DFT results

Calculations on the recoil ejection of SiH from the surface of H-covered Si(110) with one H adsorbed on each first-layer Si atom (kick 50° from the outward normal at a random open azimuth to the group SiH as a whole, which has 3 Si-Si bonds to the surface and whose Si lies 1.22 Å below the highest atom, 1.25 nm² cell at 0 K, one trajectory after a recoil of 12.64 eV) with r2SCAN molecular dynamics yield a force pulling the SiH back (at 8.91 fs) of 1.33 eV/Å, a force pulling the SiH back (at 18.6 fs) of 2.03 eV/Å, a force pulling the SiH back (at 28.6 fs) of 1.56 eV/Å, a force pulling the SiH back (at 40.76 fs) of 1.30 eV/Å, a force pulling the SiH back (at 54.9 fs) of 0.99 eV/Å and a force pulling the SiH back (at 70.25 fs) of 1.10 eV/Å.